(101)-oriented alpha-cristobalite SiO2 with 4.9 Q3 Si-OH surface sites per nm², band of the antisymmetric deformation of CH3 bonded to Si (6 modes per cell) at the reacting site after the step O-H* + SiMe3(NMe2) → O-SiMe3* + HNMe2, in-plane cell area of 1.6 nm²; rev-vdW-DF2 (remark: not checked against measurements; the product may have lower forms); infrared band strength per cell for out-of-plane polarisation 8.2 km/mol